Computed values

- Co2AlSn in P4/mmm, P4/mmm order with 33% unlike pairs: RPA@PBEsol (remark: doubtful: it includes the strain energy of another functional's geometry) energy relative to the P4/mmm order with 67% unlike pairs 0.389 meV/atom
- orthorhombic manganese iron germanide MnFeGe2 in Cmmm: PET-OMat-S (machine-learned potential) energy relative to the P4/mmm order with 67% unlike pairs 1.955 meV/atom
- Fe2AlGe in Pmmm, P4/mmm order with 33% unlike pairs: RPA@r2SCAN (remark: doubtful: it includes the strain energy of another functional's geometry) energy relative to the P4/mmm order with 67% unlike pairs -16.21 meV/atom
- orthorhombic intermetallic RuPtAl2 in Fmm2: r2SCAN+rVV10 (remark: doubtful: it includes the strain energy of another functional's geometry) energy relative to the P4/mmm order with 67% unlike pairs 31.85 meV/atom
- Sc2IrCo in I41/amd: r2SCAN (remark: doubtful: it includes the strain energy of another functional's geometry) energy relative to the P4/mmm order with 67% unlike pairs 6.389 meV/atom